Simulation summary

PBEsol+DMFT gives Ni2 O7 P1 Ta1 (Cm, #8) (remark: not the ground state) a largest long-lived d-shell local moment in the paramagnetic state of 1.900 Bohr magnetons and a largest instantaneous d-shell magnetic moment of 1.928 Bohr magnetons.
PBEsol+DMFT gives Ba2 Fe1 La1 O6 (Fm-3m, #225) (remark: not the ground state) a largest long-lived d-shell local moment in the paramagnetic state of 2.937 Bohr magnetons and a largest instantaneous d-shell magnetic moment of 3.193 Bohr magnetons.
PBEsol+DMFT gives Co1 Pt4 (I4/mmm, #139) a largest long-lived d-shell local moment in the paramagnetic state of 1.462 Bohr magnetons, a largest instantaneous d-shell magnetic moment of 1.853 Bohr magnetons and a quasiparticle mass enhancement of 2.215.
PBEsol+DMFT gives Mo1 S4 W1 (P-6m2, #187) (-2% [11-20] uniaxial strain) a largest long-lived d-shell local moment in the paramagnetic state of 0.000 Bohr magnetons and a largest instantaneous d-shell magnetic moment of 1.722 Bohr magnetons.
PBEsol+DMFT gives Co4 Ir1 Sc1 (F-43m, #216) a largest long-lived d-shell local moment in the paramagnetic state of 0.769 Bohr magnetons, a largest instantaneous d-shell magnetic moment of 1.597 Bohr magnetons and a quasiparticle mass enhancement of 2.020.
PBEsol+DMFT predicts that Cu1 O6 V2 (P-1, #2) has a largest long-lived d-shell local moment in the paramagnetic state of 0.773 Bohr magnetons and a largest instantaneous d-shell magnetic moment of 1.446 Bohr magnetons.
PBEsol+DMFT predicts that O4 Ru1 V1 (Cmmm, #65) has a largest long-lived d-shell local moment in the paramagnetic state of 0.391 Bohr magnetons, a largest instantaneous d-shell magnetic moment of 1.497 Bohr magnetons and a quasiparticle mass enhancement of 1.412.
PBEsol+DMFT predicts that Ba1 Ge2 Ni2 O7 (I4/mmm, #139) (remark: not the ground state) has a largest long-lived d-shell local moment in the paramagnetic state of 1.869 Bohr magnetons and a largest instantaneous d-shell magnetic moment of 1.904 Bohr magnetons.